First-principles data

| Formula | System | Functional | Shortest Ge(adsorbate)-Mo(surface) bond length [Å] | Shortest H(adsorbate)-Mo(surface) bond length [Å] |
|---|---|---|---|---|
| GeH4(ads) on clean Mo(110) | coverage 0.89 per nm², reacted: split into GeH (on Mo) and 3 × H (on Mo), 3 Ge-H bonds opened | r2SCAN+rVV10 | 2.50 | 1.94 |